Calculated properties

a Si dangling bond (backed by three C) with added Cl near the interface of Al2O3 on 4H-SiC(0001), 0.9 Å into the 4H-SiC from interface 1, the Si face, (0001), of 4H-SiC against Al2O3; r²SCAN (remark: one site in one model; the site was built around H, so may be tight; a lower structure may be missing; the passivant also bonds to other atoms; not checked against measurements); ΔE_pass (molecular Cl2 reference, EF at 4H-SiC midgap, negative if exothermic): -3.12 eV; passivation energy E_pass (HCl in, 1/2 H2 out, negative = exothermic) at midgap Fermi level of 4H-SiC: -2.15 eV
diffusion of Mg along the (11-22)[1-100] symmetric tilt GB in hcp Ru; PBEsol (remark: the same calculation in r2SCAN missed its lab check); Mg_Ru–V_Ru pair migration barrier along [1-100]: 2.37 eV; Mg_Ru–V_Ru pair migration barrier along [11-2-3]: 1.80 eV
the reaction Si2H6* → 2 SiH3* on Si-terminated IrSi(011) (axes b < a < c) precovered with 7.6 Si per nm², 1.57 nm² cell; harmonic transition-state theory on optB88-vdW//rev-vdW-DF2 (remark: the same calculation in rev-vdW-DF2 missed its lab check on clean surfaces' barriers); decadic logarithm of the forward rate coefficient in s⁻¹ at 200 °C: 3.3; decadic logarithm of the forward rate coefficient in s⁻¹ at 300 °C: 4.7; decadic logarithm of the forward rate coefficient in s⁻¹ at 400 °C: 5.8; log10 of the reverse rate constant in s⁻¹ at 300 °C, per site at unit coverages: -3.8; log10 of the reactive sticking coefficient at 300 °C: -6.4
uncovered (110) surface of SnO2 with the rutile structure, ordered monolayer of the carboxylic acid C12H25NO2 (R-COOH → RCOO* + H*, R = 11-aminoundecyl, H* on a surface anion), surface density 4.66 molecules per nm², 2 in each cell; BEEF-vdW on rev-vdW-DF2 geometries (remark: this kind of calculation missed its lab check; sensitive to the slab's thickness; such changes were mostly too negative; not every molecule is bonded to the surface; protons moved, so the layer isn't quite the equation's product); surface-dipole contribution to the work function change on coating (vacuum-level step, no band bending): -3.13 eV
non-crystalline In–Ga–Zn oxide with [In]:[Ga]:[Zn] = 3:2:1, O atom (bonded to 2 In, 1 Ga and 1 Zn; 3.10 Å from the defect) at interstitial H (charge +1; as a hydroxyl; nearest metals Ga at 2.5 Å, In at 2.6 Å, In at 2.7 Å, In at 2.8 Å and In at 2.8 Å); LAK on r2SCAN geometries (remark: such values missed their lab check; a learned potential made the glass); ¹⁷O quadrupole coupling C_Q (eQV_zz/h): 2.45 MHz
monoclinic HfO2, (Nb_{Hf} + Sr_{Hf}) complex, charge 0, spin 1/2, about C1 symmetry, nucleus: Hf with 7 O at 2.03 to 2.28 Å, 3.89 Å from the atom with the most spin; HSE06 (remark: this charge is never the stable one); local spin population from Voronoi analysis: 0.006 electrons; Np↑ − Np↓ in the atom's PAW sphere: 0.001 electrons; atomic d spin population ρd (PAW sphere): 0.003 electrons
gaseous VH(NHMe)3, name: hydridotris(methylamido)vanadium; ωB97M-V//ωB97X-D3(BJ) (remark: not checked against measurements); adiabatic electron affinity EA_ad: 1.02 eV; vertical detachment energy (VDE) of the anion: 1.61 eV
amorphous In-Zn-O with In:Zn = 1:5, Zn atom (bonded to 4 O at 1.93 to 2.09 Å), pristine, quenched model 6; r²SCAN (remark: such values missed their lab check; a learned potential made the glass); ⁶⁷Zn C_Q: -16.9 MHz; electric field gradient asymmetry parameter: 0.48
2H-WSe2 (P63/mmc) with Ge on 2.08% of the Se sites (6.7×10²⁰ cm⁻³), bulk layered crystal, periodic array of neutral dopants, at the undoped r2SCAN+rVV10 lattice, no spin-orbit coupling; TASK on r2SCAN+rVV10 geometries (remark: not checked against measurements); unfolded valence-band dispersion velocity relative to the undoped valence band, at the energy where one hole per dopant would be accommodated: 0.72; retained unfolding weight (valence band, at the level for 1 hole per dopant): 61 %; Ge share of the valence band at the Fermi level for one hole per dopant: 3.0 %; pristine-crystal projected weight of the VB on the substituted atom at the level one hole per dopant would reach: 0.5 %
corundum (Al2O3), (Ga_{Al} + O_{i}) complex, ground-state configuration in each charge state; r²SCAN (remark: the supercell may bias an open shell's anisotropy; not checked against measurements); dΔE_f/dε for (001) in-plane biaxial strain (positive in tension), q = +1, εF = 0 at the VBM: -253 meV/%; strain derivative of the defect formation energy for uniaxial stress along [100] (tensile strain positive), charge state +1, EF at the VBM, minimum over defect orientations: -137 meV/%; maximum strain derivative of the defect formation energy over orientations, uniaxial tension along [100], charge state +1, Fermi level at the VBM: -59 meV/%
C-type Y2O3, (V_{O} + V_{Y}) complex, charge 0, spin 1/2, on the Y site with 6 O at a mean 2.28 Å, about C1 symmetry, nucleus: Y with 6 O at 2.12 to 2.39 Å, 2.39 Å from the atom with the most spin; PBEsol on HSE06 geometries (remark: this charge is never the stable one; the isotropic part lacks core polarization); ⁸⁹Y isotropic hyperfine coupling constant: 4.59 MHz; A_dip(⁸⁹Y) (A∥ = A_iso + 2A_dip): 0.15 MHz
Si3N4 on the polar faces of Al0.25Ga0.75N, N atom (bonded to 2 H at 1.01 to 1.04 Å and 2 Si at 1.77 to 1.93 Å; 4.1 Å from the defect's centre; 1.4 Å into the amorphous Si3N4 from the interface at the N face (000-1) of Al0.25Ga0.75N) at an N vacancy (charge +3; 3.7 Å into the amorphous Si3N4 from the interface at the N face (000-1) of Al0.25Ga0.75N) in a stack; HSE06 ΔSCF (remark: atoms' shifts narrowly missed their lab check; one small model of the interface; includes a wider rearrangement of the stack; atoms move off their sites; a bond of the stack has broken; includes this model's interface dipole); ΔEB(N 1s) with respect to the mean EB inside the Al0.25Ga0.75N without the defect: 3.57 eV
Mo-site Re next to a Te-site O in an unsupported 2H-MoTe2 monolayer; r2SCAN+rVV10 (remark: not checked against measurements); formation energy when neutral (from hcp Re, O2 gas, bcc Mo and solid Te): -0.29 eV
gas-phase dissociative electron attachment e⁻ + As(OH)(OiPr)2 → As(OH)(OiPr)⁻ + OiPr; r2SCAN-D4//ωB97X-D3(BJ) (remark: not checked against measurements); 0 K thermochemical limit for the reaction: 2.45 eV
Ni3Si [No. 221], interstitial Ge diffusion; RPBE on r2SCAN geometries (remark: not checked against measurements); activation energy for migration within the (100) plane: 0.70 eV; barrier to long-range 3D migration: 1.12 eV; dissolution energy of Ge at the rate-limiting saddle point (reference: bulk germanium): 4.01 eV
Ge(100)-(2×1):OH,H with one OH and one H per dimer and the OH groups aligned along one side of the row, reaction O-H* + MgCp2 → O-Mg(C5H5)* + CpH (first ligand exchange), 1.28 nm² surface cell; transition-state theory on rev-vdW-DF2//r2SCAN+rVV10 (remark: r2SCAN+rVV10 missed its lab check on barriers; a higher saddle may lie on the way); log10 of the rate constant in s⁻¹ from the adsorbed state at 100 °C: 8.2; log10 of the rate constant in s⁻¹ from the adsorbed state at 200 °C: 8.7; log10 of the rate constant in s⁻¹ from the adsorbed state at 300 °C: 9.1; log10 of the rate constant in s⁻¹ from the adsorbed state at 400 °C: 9.4
Si vacancy near the interface of SiO2 on the (1-100) face of 4H-SiC, 4H-SiC side of interface 2, depth 2.1 Å, site with 4 C neighbors; HSE06 (remark: one site in one model; this method missed its lab check); C-13 A_iso for the atom with the most unpaired spin in the -2 charge state: 71.7 MHz
gaseous ZnEt2(OH2), name: aquadiethylzinc; G0W0@ωB97X-D3(BJ)//ωB97X-D3(BJ) (remark: not checked against measurements); IE of occupied level 2, numbered from the top with degenerate levels merged: 9.9 eV; IE of occupied level 3, numbered from the top with degenerate levels merged: 11.8 eV; IE of occupied level 4, numbered from the top with degenerate levels merged: 12.0 eV; IE of occupied level 5, numbered from the top with degenerate levels merged: 12.2 eV; IE of occupied level 6, numbered from the top with degenerate levels merged: 12.5 eV; IE of occupied level 7, numbered from the top with degenerate levels merged: 13.2 eV
zircon (ZrSiO4), point defect Ge_{Zr}; DD-RSH-CAM; E(0/2-) - E_VBM: 4.75 eV; E_CBM - E(0/2-): 3.25 eV
excess W atom in a SiC:H dielectric with 42% H, EF at midgap; DD-PBE0 on r2SCAN geometries (remark: not checked against measurements; the glass is a bond-switching model; no lower charge was tried); ground-state charge state: 0.00 e
non-crystalline In–Ga–Zn oxide with [In]:[Ga]:[Zn] = 1:1:2, H atom (neighbours Zn at 1.66 Å (which has 3 O), Zn at 1.78 Å (3 O); nearest O at 2.54 and 2.60 Å) at an O vacancy holding one H (charge -1; as H on metal; the missing O was bonded to 2 Ga and 1 Zn; nearest metals Ga at 1.5 Å, Ga at 1.7 Å, Zn at 2.1 Å, Zn at 3.2 Å and Zn at 3.4 Å); HSE06 on r2SCAN geometries (remark: such values missed their lab check, which had only other elements; a learned potential made the glass; metals trap two of the electrons, and in HSE06 such forms are almost never as stable as charge +1; the sign means little, as η is near 1); nuclear quadrupole coupling constant C_Q of ²H: 0.039 MHz; electric field gradient asymmetry parameter: 0.92
4H-SiC [P63mc], B on Si's site next to Mg on Si's site, 4H polytype, charge -2, spin 1/2, on the quasi-cubic site of Si and the quasi-cubic site of Si, about C1 symmetry, nucleus: Si with 4 C at 1.87 to 1.91 Å, 1.88 Å from the atom with the most spin; HSE06 (remark: the isotropic part lacks core polarization); isotropic hyperfine constant a(²⁹Si): 30.1 MHz; axial component b of the ²⁹Si hyperfine tensor (A∥ = a + 2b): 1.01 MHz
stack of two antiparallel HfS2 monolayers slipping from the AbC AcB to the AbC BaC stacking sequence, stacking listed bottom to top, anions in uppercase; rev-vdW-DF2 (remark: not checked against measurements); critical shear stress for interlayer sliding: 250 MPa
rearranged bare β-Ga2O3(010) after 2-for-1 replacement of oxygen by fluorine (7.3 O replaced per nm²), removal of one surface atom as GaF3(g), 1.37 nm² surface cell; rev-vdW-DF2//r2SCAN+rVV10 (remark: not checked against measurements; a rebuilt layer, which a real surface needn't reach; an upper bound); energy of removal at the most favourable site found, using surface ligands where any are needed: 3.16 eV
BN [No. 216], (Be_{B} + Mg_{B}) complex, charge -1, spin 1/2, about Cs symmetry, nucleus: N with 3 B at 1.53 to 1.54 Å and 1 Be at 1.67 Å, 2.42 Å from the atom with the most spin; DD-PBE0 on HSE06 geometries; isotropic ¹⁴N hfcc: 12.5 MHz; ¹⁴N anisotropic hyperfine constant b (A∥ = a + 2b): 7.48 MHz; ¹⁴N nuclear quadrupole coupling constant: -1.01 MHz; local spin population from Voronoi analysis: 0.122 electrons
amorphous In-Zn oxide (In:Zn = 5:1), O atom (neighbours In at 2.11 Å (which has 5 O), In at 2.12 Å (6 O), In at 2.13 Å (4 O); 2.41 Å from the defect) at an O vacancy (charge +2; the missing O was bonded to 4 In; nearest metals In at 2.4 Å, In at 2.4 Å, In at 2.6 Å, In at 2.7 Å and In at 3.6 Å); r2SCAN with a full core hole (remark: such values missed their lab check; a learned potential made the glass); O K-edge absorption onset shift relative to the same atom without the defect: -0.28 eV; O K-edge XAS spectral centroid relative to that of the same atom in the absence of the defect: -0.32 eV
C [Fd-3m], Al on C's site next to Be on C's site, charge 0, spin 1/2, about Cs symmetry; HSE06; net spin magnetization summed over all Al sites: 0.05 electrons; net spin magnetization summed over all Be sites: 0.01 electrons; net spin magnetization summed over all C sites: 0.94 electrons
2×1-reconstructed Si(100) slab with both atoms of every dimer singly F-terminated, C atom (bonded to 3 H and N; one of 10 alike) of intact adsorbed Ta(NMe2)5, surface concentration Γ = 0.85 nm⁻²; r2SCAN ΔSCF on r2SCAN+rVV10 geometries (remark: not checked against measurements; at best metastable, as a reacted form is lower); core-level C 1s binding-energy shift relative to C bonded to 3 H and N in gaseous Ta(NMe2)5: 0.33 eV; initial-state part of the C 1s shift (relative to C bonded to 3 H and N in gaseous Ta(NMe2)5): 1.85 eV; final-state (screening) part of the C 1s shift (relative to C bonded to 3 H and N in gaseous Ta(NMe2)5): -1.52 eV
gaseous SiEt2Cl, name: chlorodiethylsilicon; binary-encounter-Bethe (BEB) theory on G0W0 levels//ωB97X-D3(BJ) (remark: not checked against measurements); electron energy at which the ionization cross section peaks: 68 eV
Dy2O3 [No. 206], point defect Se_{O}; r2SCAN with HSE06 band edges (remark: a further charge may be stable); lowest value of q among the stable charge states: -1 e
non-crystalline In–Ga–Zn oxide with [In]:[Ga]:[Zn] = 4:1:1, O atom (bonded to 3 In and 1 Zn at 1.99 to 2.23 Å), pristine, quenched model 6; r²SCAN (remark: such values missed their lab check; a learned potential made the glass); ¹⁷O quadrupole coupling C_Q (eQV_zz/h): -2.24 MHz; electric field gradient asymmetry parameter: 0.23
amorphous InGaZnO4 with 6.9 OH per nm², Si atom (bonded to 2 H and 2 N, and to O of the surface) of intact adsorbed SiH2(NEt2)2, coverage 0.43 per nm²; r2SCAN+rVV10 (remark: one small patch, and a learned potential made the glass; the surface is metastable, as it has a lower form; at best metastable, as a reacted form is lower; a bond of the surface opens); smallest bond length d(Si–H): 1.52 Å; longest Si–H bond length: 1.53 Å; smallest bond length d(Si–N): 1.74 Å; longest Si–N bond length: 1.99 Å; silicon–oxygen bond distance to the surface: 1.71 Å; height relative to the topmost heavy atom of the surface before adsorption: 1.1 Å